Calculated properties

Formula; Space group; Case; Functional; Remark; Formation enthalpy [eV]
LaPdGa; P-6m2; neutral Pd interstitial, 36-atom cell, from the pure elements; HSE06; doubtful: it includes the strain energy of another functional's geometry; -0.2
rhombohedral Ba8RhAu4; No. 166; neutral point defect V_{Au} (site 1 of 2), 26-atom cell, from the pure elements; PBEsol; -; 0.7
NaBaBO3; C2/m; neutral Na vacancy (site 2 of 2), 48-atom cell, from the pure elements; rMS-RPBEl; doubtful: it includes the strain energy of another functional's geometry; 3.6
orthorhombic Mg5In; No. 65; neutral point defect V_{Mg} (site 3 of 3), 36-atom cell, In-rich; PBEsol; -; 0.7